Os(0001) at +2% strain, 25 °C, 10000 Pa
functional: our DFT code (PBE)
remark: counted from water less hydrogen
ΔE_O: -0.21 eV

Os3Sn/Os(0001) surface at 10000 Pa and 160 °C
functional: our DFT code (PBE)
remark: counted from water less hydrogen
ΔE_O: 0.06 eV

Pt/Ir/Ru(0001) (ε = −1.5%, T = 75 °C, p = 100 Pa)
functional: VASP (RPBE)
remark: counted from water less hydrogen
ΔE_O: 2.11 eV

Pt/Ir(111), 250 °C, 10000 Pa
functional: RPBE
remark: counted from water less hydrogen
ΔE_O: 2.00 eV